## Li4NH (I41/a)
WC results
calculated minimum direct energy gap: 2.307 eV

## GeSb<sub>2</sub>Se<sub>2</sub>Te<sub>2</sub> (#160)
HSE06 hybrid DFT results
remark: doubtful: the step to a band edge, which was taken from another method's bands, may not hold here
calculated minimum direct energy gap: 0.663 eV

## ordered AlSe<sub>0.5</sub>S<sub>0.5</sub> (#31), (100) facet, t<sub>film</sub> = 5.6 Å
DFT (PBE) results
calculated minimum direct energy gap: 1.087 eV

## YAlO3 (R-3c)
DFT (PBEsol) results
calculated minimum direct energy gap: 5.121 eV